First-principles data

amorphous HfO2 with 6.7 OH per nm², dichlorobis(cyclopentadienyl)hafnium adsorbed on a full inhibitor layer of acetic acid (bound by AcOH + OH* → C2H3O2* + H2O; 6.7 per nm²), less one molecule per cell,, 1.19 nm² cell
functional: optB88-vdW//r2SCAN+rVV10
remark: not checked against measurements; a better pose may have been missed; one patch of a glass that a learned potential made
molecular adsorption energy (negative if bound): -0.97 eV

cerium-doped Hf0.5Zr0.5O2, monoclinic P21/c polymorph, 6.25% cation-site doping, epitaxially strained to the (001) plane of the polar phase at -2% biaxial strain, in its own lowest-energy orientation, single Hf15Zr15Ce2O64 SQS
functional: DFT-LDA
remark: not checked against measurements
shortest edge of the pseudocubic cell: 4.924 Å
middle edge of the pseudocubic cell: 5.111 Å
longest edge of the pseudocubic cell: 5.334 Å

Al2Ca (space group Fd-3m), antisite disorder, long-range order parameter 0.01, where 1 is ordered and 0 random, atoms at rest, averaged over directions
functional: LDA + Kubo-Greenwood on PBEsol geometries
remark: not checked against measurements; the lattice partly rebuilt itself on relaxing; a cell changed shape, which a film might not allow
residual resistivity: 149 μΩ cm

amorphous InGaZnO4 with 6.9 OH groups/nm², surface O atom (bonded to H and Ga, and to In of the adsorbate; donating an H bond to O; 0.2 Å below the adsorbate-free surface's top heavy atom) beside intact adsorbed InEt3, areal coverage of 0.86 per square nanometer
functional: r2SCAN on r2SCAN+rVV10 geometries
remark: one small patch, and a learned potential made the glass; the surface is metastable, as it has a lower form
Bader charge of O (ground state): -1.30 e
Bader charge of O (with the core hole, counting its charge): -0.84 e

atomic H adsorbed on Mo(110) precovered with 8.0 H per nm², 1.12 nm² cell
functional: r2SCAN+rVV10//rev-vdW-DF2
remark: the same calculation in rev-vdW-DF2 missed its lab check on clean surfaces
formation energy (against H2(g)): -0.75 eV
change in adsorption energy from the clean surface (positive if weaker): 0.06 eV

loss of one H atom from adsorbed CH3NH to the N/Ti-terminated TiN(100) surface, leaving CH2NH* and H*
functional: r2SCAN+rVV10//rev-vdW-DF2
remark: the same calculation in rev-vdW-DF2 missed its lab check; the top lies below the separated reactants or products
activation barrier from the adsorbed reactant: 1.07 eV

ferroelectric orthorhombic (Pca2_1) ZrO2(001) sandwiched between CoAl(110) electrodes under short-circuit conditions, 8 cation planes thick, CsCl-type CoAl strained to fit the film, abrupt single-domain model, polarization counted from cubic fluorite, at the interface that the polarization points away from
functional: r2SCAN+rVV10
remark: not checked against measurements; the electrode is strained by up to 6.5%
distance from the film's outermost cations to the electrode's first plane: 2.82 Å
buckling of the electrode's first plane: 0.77 Å
Bader charge of the nearer half of the electrode: 4.87 e/nm²
mean Bader charge of the film's outermost O: -1.46 e
greatest height of the film's O beyond its outermost cations: 1.45 Å

CsCl-type RuAl(110) / C11b WSi2(110) junction, stack order bottom → top, 11:8 coincidence-lattice match, strained by at most 2.1%, twist angle 13° between consecutive crystals' close-packed rows
functional: r2SCAN meta-GGA
remark: an idealized interface
net Bader charge per area of the lower RuAl: -0.1 e/nm²
net Bader charge per area of the upper WSi2: 0.1 e/nm²

W(110), with half a layer of O in threefold hollows (2×1), etch step *W + *OH + HCl(g) → *W-Cl + H2O(g) (HCl turning OH into H2O; once the site has reacted with 1 HCl), surface unit cell of 1.13 nm²
functional: rev-vdW-DF2//r2SCAN+rVV10
remark: not checked against measurements; a better way to the gas may need less; a lower path may exist
overall barrier (largest rise from any state to a later one, desorption included): 0.59 eV

hydrogen ion (proton) bound to O at the 180° ferroelectric domain wall on (100) in polar orthorhombic (Pca2₁) ZrO2, tetragonal mode preserved across the wall, polar layers in registry, charge state +1, defect at (0.25, 0.75, 0.25) in the nonpolar parent cell, 3-fold coordinated O site, one defect per 51 Å² of wall, wall motion with O remaining inside its cation tetrahedron
functional: r2SCAN on r2SCAN+rVV10 geometries
remark: not checked against measurements; the fixed cell favours places midway through a step; depends on the cell's width; a lower path may be missing; uncorrected for its images' field, which can attract the wall
barrier for the wall to step through the defect (easier direction): 0.551 eV
barrier for the wall to step through the defect (harder direction): 0.660 eV
highest overall climb for the wall to pass the defect (easier direction): 0.714 eV
highest overall climb for the wall to pass the defect (harder direction): 0.721 eV

amorphous InGaZnO_x (In/Ga/Zn molar ratio 4/2/3), O atom (neighbours Ga at 1.80 Å (which has 4 O), In at 2.04 Å (5 O), In at 2.29 Å (6 O); 2.56 Å from the defect) at an O vacancy holding one H (charge -1; as H on metal; the missing O was bonded to 3 In; nearest metals In at 1.7 Å, In at 2.1 Å, In at 2.3 Å, Ga at 3.0 Å and Zn at 3.1 Å)
functional: LAK on r2SCAN geometries
remark: such values missed their lab check; a learned potential made the glass; it may ionize in a larger cell; metals trap two of the electrons, and in HSE06 such forms are almost never as stable as charge +1
quadrupole coupling C_Q of ¹⁷O: 5.30 MHz
field-gradient asymmetry η: 0.34

Si–O bond cleavage in Si(OSiH3)(OH)F-OSiH3 (a cluster model of SiO2) by H3PO4 in aqueous solution, 3 extra explicit H2O, [etchant] = 1 M, associative pathway
functional: r2SCAN-D4/SMD//B3LYP-D4
remark: this method missed its lab check; in ωB97M-V/SMD it lies below a neighboring minimum, so is no barrier from that side
Gibbs energy of the first transition state relative to the separated reactants (Si-O forms, 25 °C): 30.8 kJ/mol

MoSi2(110) surface step MoO(OH)(a) → MoO2(a) + H(a) (tetragonal phase, Mo/Si-terminated)
functional: rev-vdW-DF2
remark: this method puts whole depositions too far uphill
reaction energy (each species adsorbed separately): -0.11 eV

OH-terminated Cu2O(100) (5.6 bridging groups per nm², a model for native Cu oxide) relative to OH-terminated amorphous SiO2 (4.1 groups per nm²), initial uptake of tricarbonyl(trimethylenemethane)ruthenium after the inhibitor trimethoxy(propyl)silane (100 Pa; a full layer wherever it stays), gas-phase precursor at a pressure of 10 Pa
functional: transition-state theory on optB88-vdW//r2SCAN+rVV10 (no better than guessing on published processes)
remark: r2SCAN+rVV10 missed its lab check on sticking probabilities; first steps on ideal surfaces, not a film's selectivity; one patch of a glass that a learned potential made; the limits are for a further step that takes 1 s or no time; the reference surface relaxed to a lower form; the slab has a lower form; this approach missed its lab check on selectivity; uptake on oxidised Cu may be too low
lower limit of log10 of the uptake rate on oxidised Cu over that on SiO2 (150 °C): -8.4
lower limit of log10 of the uptake rate on oxidised Cu over that on SiO2 (250 °C): 3.7
lower limit of log10 of the uptake rate on oxidised Cu over that on SiO2 (350 °C): 3.2
upper limit of log10 of the uptake rate on oxidised Cu over that on SiO2 (150 °C): -2.8
upper limit of log10 of the uptake rate on oxidised Cu over that on SiO2 (250 °C): 9.2
upper limit of log10 of the uptake rate on oxidised Cu over that on SiO2 (350 °C): 7.9

rocksalt MgO, (001) epitaxial film at a biaxial misfit strain of -2%, I4/mmm phase
functional: GGA-PBEsol
remark: not checked against measurements
lowest zone-center optical phonon (16-atom cell, no LO-TO splitting): 271 cm-1
highest zone-center optical phonon (16-atom cell, no LO-TO splitting): 584 cm-1

Co at the coincidence-site-lattice (CSL) interface of Cu(111) and trigonal Ta2N(0001) with Ta termination, substitution at the most open Cu site, coverage one solute per 0.72 nm², 13 and 9 surface cells matched, relative rotation 13.9°, Ta2N strained -1.2% and -1.2%
functional: r2SCAN meta-GGA
remark: not checked against measurements; an idealized interface, with no sites tried inside the Ta2N
segregation energy from a substitutional site in bulk Cu (negative if bound): -0.25 eV